Calculations on Nb migration by the vacancy mechanism in hcp Ru (space group P63/mmc) (path: the lowest for long-range travel, on Ru's site, paired with a vacancy of Ru) with RPBE yield an Em of 2.24 eV.
With RPBE//rev-vdW-DF2, we obtain for a ScSi(111) slab (space group Cmcm, #63) (outer planes as cut: Sc/Sc/Si/Si at depths of 0.0/0.6/0.7/2.5 Å, axes: 4.0 × 9.9 × 3.7 Å) (remark: not checked against measurements) a work function of 2.83 eV.